DFT results

[r2SCAN meta-GGA] MgZn3Se4 (I-42m), Cd substituting for Zn (site 1 of 2), 1 in 12: length of lattice vector a = 5.762 Å, lattice parameter c = 11.55 Å, average of the 4 shortest interatomic distances from the doping site = 2.620 Å, ΔV_atom/V_atom = 1.501 %
[DFT (PBEsol)] europium hafnate (Eu₂Hf₂O₇) (Fd-3m), F_O defect (next to 4 Eu), 1 out of 28: length of lattice vector a = 10.54 Å, average of the 4 shortest interatomic distances from the doping site = 2.361 Å, ΔV_atom/V_atom = 0.635 %